First-principles data

protonolysis reaction WOF4(g) + HCOOH(g) → WO(HCOO)F3(g) + HF(g)
functional: ωB97X-D3(BJ)
ΔS of reaction at 1 bar and 298 K: -24.3 J/(mol K)
vibrational zero-point term in ΔrH: -6.4 kJ mol⁻¹

gas-phase reaction Al(CH3CH(CH3)O)(CH3)2 + Si(OH)2(OSiH3)2 → Al(OSi(OH)(OSiH3)2)(CH3CH(CH3)O)(CH3) + CH4, second reactant: a molecular model of a geminal silanol; surface modeled: silica
functional: ωB97X-D3(BJ)
remark: the new group bends back onto the metal, which a surface may not allow
ΔS of reaction at 1 bar and 298 K: -112.7 J/(mol K)
vibrational zero-point term in ΔrH: 7.4 kJ mol⁻¹

the gas-phase insertion RhCl3 + SiH2 → Rh(SiH2Cl)Cl2
functional: ωB97X-D3(BJ)
remark: a ground state's spin is unsure
ΔS of reaction at 1 bar and 298 K: -141.2 J/(mol K)
vibrational zero-point term in ΔrH: 17.8 kJ mol⁻¹

the gas-phase reaction HfCl4 + Si(OH)(CH3)(OSiH3)2 → Hf(OSi(CH3)(OSiH3)2)Cl3 + HCl, second reactant: a molecular model of a silanol beside a methyl; surface modeled: a low-k organosilicate
functional: ωB97X-D3(BJ)
ΔS of reaction at 1 bar and 298 K: -46.3 J/(mol K)
vibrational zero-point term in ΔrH: -7.1 kJ mol⁻¹

gas-phase oxidative addition Ir(hfac)(CO) + NH3 → IrH(hfac)(NH2)(CO), hfac: hexafluoroacetylacetonate
functional: ωB97X-D3(BJ)
remark: a species has a lower, rearranged form
ΔS of reaction at 1 bar and 298 K: -157.1 J/(mol K)
vibrational zero-point term in ΔrH: 4.4 kJ mol⁻¹

vapor-phase ligand metathesis of NbI5 with Si2H6 giving NbHI4 and SiH3SiH2I
functional: ωB97X-D3(BJ)
ΔS of reaction at 1 bar and 298 K: 25.2 J/(mol K)
vibrational zero-point term in ΔrH: 2.6 kJ mol⁻¹

vapor-phase ligand metathesis of VOCl3 with Si2H6 giving VH(O)Cl2 and SiH3SiH2Cl
functional: ωB97X-D3(BJ)
ΔS of reaction at 1 bar and 298 K: 30.7 J/(mol K)
vibrational zero-point term in ΔrH: -0.9 kJ mol⁻¹

the gas-phase silylation Ta(CH3)3Cl2 + SiH4 → Ta(SiH3)(CH3)3Cl + HCl
functional: ωB97X-D3(BJ)
ΔS of reaction at 1 bar and 298 K: 5.0 J/(mol K)
vibrational zero-point term in ΔrH: -2.4 kJ mol⁻¹

gas-phase addition pathway from OsO4 + HCl to OsO3(OH)Cl
functional: ωB97X-D3(BJ)
ΔS of reaction at 1 bar and 298 K: -124.9 J/(mol K)
vibrational zero-point term in ΔrH: 16.2 kJ mol⁻¹

the gas-phase oxidative addition W(CO)5 + CH3CH2I → W(C2H5)I(CO)5
functional: ωB97X-D3(BJ)
ΔS of reaction at 1 bar and 298 K: -168.0 J/(mol K)
vibrational zero-point term in ΔrH: 2.6 kJ mol⁻¹

gas-phase reaction MoO2Br2 + cyclo[CH2SiH2CH2SiH2] → MoO2(CH2SiH2CH2SiH2Br)Br, second reactant: a molecular model of a carbosilane ring of two Si; surface modeled: a low-k organosilicate
functional: ωB97X-D3(BJ)
remark: the new group bends back onto the metal, which a surface may not allow
ΔS of reaction at 1 bar and 298 K: -164.1 J/(mol K)
vibrational zero-point term in ΔrH: 5.7 kJ mol⁻¹

gas-phase silylation Cu(Me-amd) + SiH4 → Cu(SiH3) + HMe-amd, HMe-amd: N,N'-dimethylacetamidine, Me-amd: N,N'-dimethylacetamidinate
functional: ωB97X-D3(BJ)
ΔS of reaction at 1 bar and 298 K: 24.1 J/(mol K)
vibrational zero-point term in ΔrH: 11.7 kJ mol⁻¹

vapor-phase ligand metathesis of TaF5 with Zn(C2H5)2 giving Ta(C2H5)F4 and Zn(C2H5)F
functional: ωB97X-D3(BJ)
ΔS of reaction at 1 bar and 298 K: 7.5 J/(mol K)
vibrational zero-point term in ΔrH: 0.5 kJ mol⁻¹

gas-phase ligand exchange TiCpCl3 + Si2H6 → TiHCpCl2 + SiH3SiH2Cl
functional: ωB97X-D3(BJ)
ΔS of reaction at 1 bar and 298 K: 7.1 J/(mol K)
vibrational zero-point term in ΔrH: -0.2 kJ mol⁻¹

gas-phase protolysis Ir(MeCp)(chd) + HI → Ir(chd)I + MeCpH, MeCpH: 1-methylcyclopentadiene, chd: 1,3-cyclohexadiene
functional: ωB97X-D3(BJ)
ΔS of reaction at 1 bar and 298 K: 50.3 J/(mol K)
vibrational zero-point term in ΔrH: 9.7 kJ mol⁻¹

gas-phase addition pathway from WO2Cl2 + SiH4 to WO(SiH3)(OH)Cl2
functional: ωB97X-D3(BJ)
ΔS of reaction at 1 bar and 298 K: -131.2 J/(mol K)
vibrational zero-point term in ΔrH: 11.0 kJ mol⁻¹

gas-phase oxidative addition of HCl to PtCl2(CO)2 to form PtHCl3(CO)2
functional: ωB97X-D3(BJ)
ΔS of reaction at 1 bar and 298 K: -133.9 J/(mol K)
vibrational zero-point term in ΔrH: 7.8 kJ mol⁻¹

oxo-transfer reaction MoOCl4 + CO → MoCl4 + CO2 in the gas phase
functional: ωB97X-D3(BJ)
ΔS of reaction at 1 bar and 298 K: 9.3 J/(mol K)
vibrational zero-point term in ΔrH: 6.7 kJ mol⁻¹

gas-phase protolysis CuCl + CH3CH(CH3)OH → Cu(CH3CH(CH3)O) + HCl
functional: ωB97X-D3(BJ)
ΔS of reaction at 1 bar and 298 K: -15.0 J/(mol K)
vibrational zero-point term in ΔrH: -13.5 kJ mol⁻¹

gas-phase ligand exchange Al(CH3CH(CH3)O)(CH3)2 + BH3 → AlH(CH3CH(CH3)O)(CH3) + BH2CH3
functional: ωB97X-D3(BJ)
ΔS of reaction at 1 bar and 298 K: 6.0 J/(mol K)
vibrational zero-point term in ΔrH: 2.1 kJ mol⁻¹

gas-phase reaction HfCpCl3 + Si(OH)(OSiH3)3 → Hf(OSi(OSiH3)3)Cl3 + CpH, second reactant: a molecular model of a lone silanol; surface modeled: silica
functional: ωB97X-D3(BJ)
ΔS of reaction at 1 bar and 298 K: -32.5 J/(mol K)
vibrational zero-point term in ΔrH: -1.4 kJ mol⁻¹

gas-phase protolysis Ir(EtCp)(cod) + HCl → Ir(cod)Cl + EtCpH, EtCpH: 1-ethylcyclopentadiene, cod: 1,5-cyclooctadiene
functional: ωB97X-D3(BJ)
ΔS of reaction at 1 bar and 298 K: 61.8 J/(mol K)
vibrational zero-point term in ΔrH: 7.7 kJ mol⁻¹

oxidative addition (OA) of gaseous HI to gaseous Rh(acac)(CO) giving gaseous RhH(acac)I(CO), acac: acetylacetonate
functional: ωB97X-D3(BJ)
ΔS of reaction at 1 bar and 298 K: -147.5 J/(mol K)
vibrational zero-point term in ΔrH: 10.5 kJ mol⁻¹

gas-phase oxidative addition of Si2H6 to MoBr4 to form Mo(SiH3)2Br4
functional: ωB97X-D3(BJ)
ΔS of reaction at 1 bar and 298 K: -182.5 J/(mol K)
vibrational zero-point term in ΔrH: 13.3 kJ mol⁻¹